First-principles data

Task: estimate the r²SCAN ΔSCF on r²SCAN+rVV10 geometries result for a Si atom (bonded to 3 C and N) of intact adsorbed trimethyl(pyrrolidino)silane on amorphous SiO2 after drying, with 1.4 free OH/nm² and exposed, strained Si centers (coverage 0.69 per nm²) (remark: not checked against measurements; one small patch, and a learned potential made the glass; the surface is metastable, as it has a lower form).
Answer: core-level Si 2p3/2 binding-energy shift (relative to Si bonded to N and 3 C in gaseous SiMe3(NC4H8)) 1.53 eV, initial-state part of the Si 2p3/2 shift (relative to Si bonded to N and 3 C in gaseous SiMe3(NC4H8)) 2.23 eV and final-state (screening) part of the Si 2p3/2 shift (relative to Si bonded to N and 3 C in gaseous SiMe3(NC4H8)) -0.70 eV

Q: What does HSE give for tetragonal lanthanum platinum borocarbide (LaPt2B2C) [I4/mmm] (r2SCAN structure)?
A: The (ρ₀λ)_a, constant mean free path is 14.4 ×10⁻¹⁶ Ω m², the (ρ₀λ)_c, constant mean free path is 10.9 ×10⁻¹⁶ Ω m² and the ratio λ/⟨σ⟩ of mean free path to direction-averaged conductivity (constant λ) is 13.0 ×10⁻¹⁶ Ω m².

Q: What does transition-state theory with Eckart tunneling on PW6B95-D3(BJ)//ωB97X-D3(BJ) give for PtCl2(CO)2 + CH3OH → PtH(CH3O)Cl2(CO)2 (gas phase, oxidative addition) (remark: the same calculation in ωB97M-V missed its lab check on rates; may be far slower at low pressure)?
A: The log10 of the high-pressure-limit rate constant (cm³ molecule⁻¹ s⁻¹) at 100 °C is -51.5, the log10 of the high-pressure-limit rate constant (cm³ molecule⁻¹ s⁻¹) at 200 °C is -43.7, the log10 of the high-pressure-limit rate constant (cm³ molecule⁻¹ s⁻¹) at 300 °C is -38.6 and the log10 of the high-pressure-limit rate constant (cm³ molecule⁻¹ s⁻¹) at 400 °C is -35.0.

Q: What does transition-state theory on r²SCAN+rVV10 give for the reaction butanal → C4H7O* + H* (by C-H scission) on amorphous WO3 with 4.1 OH/nm² (model of the native oxide on W) (1.46 nm² cell, gas at 10 Pa) (remark: this method missed its lab check on sticking probabilities; a higher saddle may lie on the way; an unconfirmed saddle; its electronic state is in doubt; one patch of a glass that a learned potential made; with estimated vibrations)?
A: The log10 of the first-order pre-exponential factor for reaction of the adsorbed species in s⁻¹ at 250 °C is 11.7 and the base-10 logarithm of the unimolecular rate constant from the adsorbed state in s⁻¹ at 250 °C is -10.9.